First-principles data

gas-phase reaction [ZnHBr]2 → 2 ZnHBr by PBE0-D3(BJ) (remark: not checked against measurements) → 298 K dissociation enthalpy 72.3 kJ mol⁻¹, ΔS of reaction at T = 298 K and p = 1 bar 132 J/(mol K)
gas-phase reaction [ZnI2]2 → 2 ZnI2 by CCSD(T)//PBE0-D3(BJ) (remark: not checked against measurements) → 298 K dissociation enthalpy 79.1 kJ mol⁻¹